Computed values

Calculations on NbSb₆O₁₂ [R3̄] with DFT-r2SCAN yield a mass density of 5.54 g/cm3, an energy relative to competing phases of 116 meV per atom, a crystal binding energy relative to isolated atoms of 4.52 eV atom⁻¹ and an electronic density of states at the Fermi level N(E_F) of 0.39 per eV per atom.
Calculations on Ti3B3N [Cmcm] with DFT-r2SCAN yield a mass density of 4.79 g/cm3, an energy relative to competing phases of 20 meV per atom, a crystal binding energy relative to isolated atoms of 6.63 eV atom⁻¹ and an electronic density of states at the Fermi level N(E_F) of 0.28 per eV per atom.